{"formula": "t-phase ZrO2 (space group P42/nmc) with 3.12 cation% Ba and 6.25 cation% Ta", "case": "σ = 0, single SQS configuration, Zr29Ta2BaO64", "xc": "PBEsol", "remark": "not checked against measurements; the tetragonal cell is distorted, and is tetragonal only on average", "calculated band gap E_g (counting any defect levels) [eV]": 3.63}
{"formula": "La-doped m-Hf0.5Zr0.5O2 (P21/c), 18.8 cat% La, with 4.69% compensating O vacancies", "case": "σ = 0, single SQS configuration, Hf13Zr13La6O61", "xc": "HSE06", "remark": "not checked against measurements; the monoclinic phase is strongly distorted", "calculated band gap E_g (counting any defect levels) [eV]": 5.25}